DFT results

With rev-vdW-DF2, we obtain for bond scission in Ta(CH₃OH)(CH₃O)₂N* to give Ta(CH₃O)₂N* and CH₃OH* on the N-terminated ε-TaN(101̄1) slab (remark: the barrier may be too low, as DFT didn't follow the whole path) a Ta-O distance in the transition state (breaking bond) of 3.16 Å, a magnitude of the transition state's imaginary frequency (rigid slab) of 48 cm-1, a net Bader charge on the adsorbate in the transition state of -0.38 e and a zero-point correction to the forward barrier of -0.04 eV.